1. La2Cu2O5 [Pbam]: r2SCAN linear response magnon bandwidth from linear-response theory 397 meV, paramagnetic Curie temperature θp from linear-response theory -250 K, magnon velocity from linear response 178.8 km/s, molecular-field Néel point from a linear-response calculation 449 K